Computed values

formula; space group; case; theory; result
Cd2Mn3O8; C2/m; -; DFT (r2SCAN); theoretical bandgap 1.88 eV
Lu3RhO6; R-3; -; r²SCAN+rVV10; "crystal density 9.24 g/cc; energy relative to competing phases 28 meV atom⁻¹; E_coh per atom 6.79 eV/atom"
MgZnScAlS5; P3m1; -; HSE06, on optB86b-vdW's cells; HSE06 band gap change under 1% in-plane tensile strain 212 meV
NaLi3N; Fd-3m; -; DFT (r2SCAN); "shear elastic modulus 16 GPa; elastic modulus (E) 41 GPa"
Ba3RhSe5; P2_1, #4; -; DFT (r2SCAN); formation energy -1.68 eV/atom
CuNi3O4; C2/m; (10-2) surface; r²SCAN+U; IP 5.07 eV
HNO3Si2; P3_1, #144; -; r²SCAN+rVV10; "shear elastic modulus 45 GPa; elastic modulus (E) 103 GPa"
O7TiW2; Imm2, #44; -; r²SCAN+U+rVV10; formation energy -2.42 eV/atom